Se1 Te1 Zr1, sheet, +3% biaxial strain in its plane
functional: r2SCAN
remark: doubtful
E_vac − E_VBM: 5.43 eV

Pt2 S2 Se1 Sn1 Te3, sheet, +1.2% uniaxial strain along a shortest lattice vector
functional: PBE0@PBE
remark: doubtful
E_vac − E_VBM: 6.08 eV

ZrTiSn2Se8, sheet, on the lattice of ZrTiSn2S8
functional: HSE06
E_vac − E_VBM: 5.79 eV

Ca1 Cl4 Hg1, sheet
functional: HSEsol
E_vac − E_VBM: 8.58 eV

PbSe, sheet
functional: LDA
remark: doubtful
E_vac − E_VBM: 5.14 eV

Ga1 Se1, sheet
functional: r2SCAN+D3(BJ)
E_vac − E_VBM: 6.09 eV

SnSe, sheet, on the lattice of GeSe
functional: HSE06@PBE
E_vac − E_VBM: 4.36 eV

Br1 Re3 Se2 Te2, sheet, +1% biaxial strain in its plane
functional: revTPSS
E_vac − E_VBM: 6.04 eV

In4 S1 Se1 Te2, sheet, +1.5% uniaxial strain along a shortest lattice vector, other dimensions held
functional: PBE
remark: doubtful
E_vac − E_VBM: 5.35 eV

NiBrI, sheet, on the lattice of NiClI
functional: WC
remark: doubtful
E_vac − E_VBM: 4.75 eV

ordered GaSe0.5S0.5, sheet, +2% biaxial strain in its plane
functional: vdW-DF-cx
remark: doubtful
E_vac − E_VBM: 5.92 eV

Bi1 Sb1 Sn1 Te4, sheet, +2% uniaxial strain in its plane, at right angles to a shortest lattice vector
functional: LAK
remark: doubtful
E_vac − E_VBM: 5.04 eV

Ge1 S4 Sb2, sheet
functional: rev-vdW-DF2
remark: doubtful
E_vac − E_VBM: 6.19 eV

Bi1 Ge1 In1 Te4, sheet
functional: PBE
remark: doubtful
E_vac − E_VBM: 5.17 eV

InGaSe2, sheet, +3.2% uniaxial strain along a shortest lattice vector
functional: r2SCAN
remark: doubtful
E_vac − E_VBM: 6.06 eV

Se1 Te1 Ti1, sheet, on the lattice of HfSeTe
functional: revPBE
remark: doubtful
E_vac − E_VBM: 4.70 eV